| crystal | system | method | remark | shortest Si–Si bond length [angstrom] | max. Si-Si bond distance [angstrom] | d(Si–O_ads) [angstrom] |
|---|---|---|---|---|---|---|
| Si(110):H with a single H on every topmost Si atom | surface Si atom (bonded to 3 Si, and to O of the adsorbate; level with the adsorbate-free surface's top heavy atom) beside reacted acetic acid (turned into C2H5O2 (with H from the slab, on Si)), coverage 0.80 per nm² | r2SCAN+rVV10 | other products may be lower | 2.34 | 2.35 | 1.67 |